First-principles data

high-temperature V3O5 [C2/c], -3% equibiaxial strain in (001) by DFT (PBEsol) -> magnetic moment 0.55 Bohr magnetons per atom
Gd2Mn2O5 [Pbam] by PBE+U -> magnetic moment 0.00 Bohr magnetons per atom
Fe9NiPtPd [Pm] by DFT-LDA -> magnetic moment 2.09 Bohr magnetons per atom
Mn3Fe9Co4 [Pmmm], -0.75% uniaxial strain along [001] by DFT (PBEsol) -> magnetic moment 2.05 Bohr magnetons per atom